Calculated properties

Crystal, System, Theory, Remark, Result
"hydroxylated α-cristobalite SiO2(101) (single silanols, 4.9 OH/nm²)", "band of the Si-O stretch of OH bonded to Si (mixed with the bend of OH bonded to Si; motion of the slab's own bonds; 4 modes per cell) at the reacting site before the step O-H* + Hf(MeCp)2Me(OMe) → O-Hf(MeCp)2(OMe)* + CH4, cell area 1.6 nm²", r²SCAN+rVV10, such values missed their lab check in r2SCAN+rVV10, intensity-weighted band center in the harmonic approximation 915 cm-1; harmonic band position after H → D exchange 868 cm-1
silicon (Si), "interstitial oxygen atom paired with an interstitial lithium atom, charge +1, Cs symmetry, local vibrational mode: the highest of 4", HSE06 at r²SCAN's lattice, -, "harmonic vibrational frequency (64-site supercell, single k-point) 1056 cm-1"